Task: estimate the PBE result for a neutral vacancy on the oxygen sublattice (V_{O}) (next to 1 Sb and 1 Ta) in TaK3Sb2O9 [P-3m1, #164] (30-atom supercell, referenced to the pure elements) (remark: doubtful: it includes the strain energy of another functional's geometry).
Answer: defect formation energy 2.6 eV

Q: What does PBE give for a neutral Ca-on-Pb antisite in CaPbB4C4 [I422] (40-atom cell, from the pure elements)?
A: The defect formation energy is -3.7 eV.

Task: estimate the PET-OMat-S (machine-learned potential) result for a neutral vacancy on the silicon sublattice (v_{Si}) (next to 1 Mo, 5 Si, 3 V and 1 W) in MoWVSi6 [Fmm2, #42] (27-atom supercell, referenced to the pure elements).
Answer: defect formation energy 2.7 eV

Task: estimate the PBEsol result for neutral iron on the tantalum site (Fe_{Ta}) in Fe2Ta [Fd-3m, #227] (24-atom supercell, Fe-rich conditions).
Answer: defect formation energy 0.2 eV

Q: What does PBE give for a neutral vacancy on the zinc sublattice (V_{Zn}) in wurtzite ZnSe [P6_3mc, #186] (biaxially strained by +2% in the (0001) plane, supercell of 36 atoms, selenium-rich)?
A: The defect formation energy is 1.9 eV.

Q: What does PET-OMat-S (machine-learned potential) give for a neutral vacancy on the copper sublattice (V_{Cu}) (12-fold site) in Cu8PdMg3 [P-4m2, #115] (24-atom supercell, referenced to the pure elements)?
A: The defect formation energy is 0.9 eV.

Task: estimate the PET-OMat-S (machine-learned potential) result for neutral nickel on the silicon site (Ni_{Si}) in NiVSi [F-43m, #216] (24-atom supercell, referenced to the pure elements).
Answer: defect formation energy 1.0 eV

Q: What does PBEsol give for a neutral C-on-Si antisite (site 2 of 2) in WSiC2 [P3m1] (32-atom cell, from the pure elements)?
A: The defect formation energy is 3.8 eV.

Task: estimate the r2SCAN+D3(BJ)-ATM result for a neutral vacancy on the copper sublattice (V_{Cu}) in delafossite GaCuO2 [R-3m, #166] (28-atom supercell, referenced to the pure elements).
Answer: defect formation energy 1.3 eV

Task: estimate the SevenNet-l3i5 (machine-learned potential) result for neutral palladium on the sulfur site (Pd_{S}) (site 3 of 3) in PdTa2S6 [C2/m, #12] (27-atom supercell, referenced to the pure elements) (remark: doubtful: it includes the strain energy of another functional's geometry).
Answer: defect formation energy 1.3 eV

Q: What does PBE give for neutral germanium on the magnesium site (Ge_{Mg}) in MgGeN2 [P3m1, #156] (36-atom supercell, referenced to the pure elements) (remark: doubtful: it includes the strain energy of another functional's geometry)?
A: The defect formation energy is 2.4 eV.

Task: estimate the r2SCAN result for a neutral Pd interstitial in PdSeS [Pca21] (24-atom cell, from the pure elements) (remark: doubtful: it includes the strain energy of another functional's geometry).
Answer: defect formation energy 1.2 eV

Q: What does PBE give for a neutral vacancy on the titanium sublattice (V_{Ti}) in NiTiSi2 [Pmmn, #59] (32-atom supercell, referenced to the pure elements) (remark: doubtful: it includes the strain energy of another functional's geometry)?
A: The defect formation energy is 1.5 eV.

Q: What does SevenNet-0 (machine-learned potential) give for a neutral vacancy on the nitrogen sublattice (V_{N}) (next to 1 Al and 3 Sc) in ordered Sc0.5Al0.5N [R3m, #160] (28-atom supercell, referenced to the pure elements)?
A: The defect formation energy is 4.3 eV.

Task: estimate the PBE result for a neutral vacancy on the titanium sublattice (V_{Ti}) in WTiCAl [R3m, #160] (28-atom supercell, referenced to the pure elements).
Answer: defect formation energy 3.0 eV

Task: estimate the PBE result for a neutral vacancy on the yttrium sublattice (V_{Y}) in InSc2YN4 [I-4m2, #119] (32-atom supercell, referenced to the pure elements).
Answer: defect formation energy 8.6 eV

Q: What does PBEsol give for a neutral vacancy on the aluminum sublattice (V_{Al}) in zinc-blende AlAs [F-43m, #216] (32-atom supercell, Al-rich conditions)?
A: The defect formation energy is 4.2 eV.

Task: estimate the PBEsol result for a neutral vacancy on the titanium sublattice (V_{Ti}) (site 1 of 2) in ordered Zr0.25Ti0.75Si2 [Amm2, #38] (36-atom supercell, referenced to the pure elements).
Answer: defect formation energy 3.1 eV

Task: estimate the SevenNet-0 (machine-learned potential) result for a neutral H interstitial in A15 Nb3Ge [Pm-3n] (32-atom cell, Ge-rich).
Answer: defect formation energy -0.6 eV

Q: What does SevenNet-l3i5 (machine-learned potential) give for a neutral vacancy on the molybdenum sublattice (V_{Mo}) in ordered W0.5Mo0.5Se0.5Te1.5 [P3m1, #156] (24-atom supercell, referenced to the pure elements) (remark: doubtful: it includes the strain energy of another functional's geometry)?
A: The defect formation energy is 2.5 eV.

Q: What does PBE give for a neutral vacancy on the niobium sublattice (V_{Nb}) in NbLi2SbO6 [R3, #146] (40-atom supercell, referenced to the pure elements)?
A: The defect formation energy is 17.0 eV.

Q: What does PBE give for a neutral B vacancy in orthorhombic OsB2 [Pmmn] (24-atom cell, B-rich)?
A: The defect formation energy is 0.9 eV.

Q: What does PET-OMAD-S+D3(BJ) (machine-learned potential) give for neutral interstitial hydrogen (H_{i}) in WS2 [P6_3/mmc, #194] (24-atom supercell, S-rich conditions)?
A: The defect formation energy is 0.8 eV.

Q: What does PBE+D3(BJ) give for neutral platinum on the sulfur site (Pt_{S}) in PtSTe [P3m1, #156] (27-atom supercell, referenced to the pure elements)?
A: The defect formation energy is 0.5 eV.